Within MACE-MPA-0 (machine-learned potential), neutral V$_{Rb}$ in Rb$_2$TeO$_4$ (I4/mmm, No. 139) (35-atom cell, μ$_i$ = μ$_i$(pure element)) is found to have a ΔE$_f$ of 3.32 eV.
Within rev-vdW-DF2, the (110) surface of Ta4NbIr5 (P4/mmm) (8.1 Å film) (remark: doubtful: it includes the strain energy of another functional's geometry) is found to have a surface energy σ of 3.25 J/m².
Within MACE-MPA-0 (machine-learned potential), Ti$_3$Ni$_2$AgAl$_{15}$ (Cm, No. 8) is found to have a G$_H$ of 34.10 GPa, a VRH Young's modulus of 91.35 GPa, a highest Gamma-point phonon wavenumber of the calculated cell of 313.2 cm⁻¹, a ΔH$_{mix}$ relative to TiNiAl$_5$ (R3m) and TiAgAl$_5$ (R3m) of 10.33 meV/atom, a polycrystalline Poisson's ratio ν (Hill average) of 0.339 and a longitudinal sound speed in the polycrystalline material of 6.006 km s⁻¹.
Within DFT-r2SCAN, the (110) Y$_3$PSb$_2$ surface (I4/mmm, No. 139) (slab thickness = 11.9 Å) is found to have a work function Φ of 4.05 eV.
Mg$_2$Zn$_4$GeO$_8$ (I4/mmm, No. 139) was studied in DFT-PBEsol, where its longitudinal sound speed in the polycrystalline material equals 6.835 km s⁻¹, its v$_t$ (polycrystal) equals 3.701 km s⁻¹ and its θ$_D$^el equals 567.8 K.
Within DFT-HSE06, P$_{As}$ in BaNi$_2$As$_2$O$_8$ (R-3, No. 148) (1/8 substitution) is found to have an a-axis length of 4.933 Å, a c-axis lattice parameter of 24.10 Å, a mean dopant-site bond length (CN = 4) of 1.547 Å and a relative change in volume per atom of -0.958 %.
AuAl (Pnma, No. 62) was studied in v2-sregTM, where its density of states N(E) averaged over approximately E$_F$ ± 0.2 eV equals 0.233 states/eV per atom.
Ag$_{In}$ in rock-salt InP (x_Ag = 12.5%) was studied in DFT-r2SCAN, where its a-axis length equals 5.481 Å, its mean dopant-site bond length (CN = 6) equals 2.684 Å and its relative change in volume per atom equals -0.814 %.
Within DFT-r2SCAN, triclinic Ag4B4TeSSe6 (P1, #1) is found to have an electron band mass of 0.32 mₑ.
Within DFT-HSE06, neutral V$_{N}$ (site 2 of 3) in K$_2$BaCuN$_6$O$_{12}$ (Fmmm, No. 69) (44-atom cell, μ$_i$ = μ$_i$(pure element)) (remark: doubtful: the cell isn't fully relaxed) is found to have a ΔE$_f$ of 1.06 eV.
Hg$_{Zn}$ (site 3 of 3) in Ba$_4$PdZn$_3$ (Pmm2, No. 25) (1/12 substitution) was studied in DFT-r2SCAN, where its a-axis length equals 4.743 Å, its unit cell dimension b equals 4.742 Å, its c-axis lattice parameter equals 12.41 Å, its mean dopant-site bond length (CN = 2) equals 2.896 Å and its relative change in volume per atom equals 0.658 %.
BaAuGe (P6$_3$/mmc, No. 194) was studied in DFT-PBEsol, where its density of states N(E) averaged over approximately E$_F$ ± 0.4 eV equals 0.720 states/eV per atom.
Si$_{Ga}$ in V$_2$GaC (P6$_3$/mmc, No. 194) (1/8 substitution) was studied in DFT-PBEsol, where its substitution energy E$_{sub}$ equals -0.15 eV.
Within PET-MAD-S 1.6 (machine-learned potential), neutral V$_{In}$ (11-fold site) in BaPt$_4$In$_6$ (P-6m2, No. 187) (33-atom cell, μ$_i$ = μ$_i$(pure element)) is found to have a ΔE$_f$ of 2.03 eV.
Neutral V$_{Zr}$ in ZrNbB$_2$ (Amm2, No. 38) (28-atom cell, μ$_i$ = μ$_i$(pure element)) was studied in DFT-HSE06 (remark: doubtful: it includes the strain energy of another functional's geometry), where its ΔE$_f$ equals 5.80 eV.
Neutral Ti$_{Nb}$ (next to 4 Nb and 10 Ti) in Ti$_5$Nb$_5$Mo$_2$ (C2/m, No. 12) (supercell of 36 atoms) was studied in DFT-r2SCAN, where its density of states N(E) averaged over approximately E$_F$ ± 0.4 eV equals 1.375 states/eV per atom.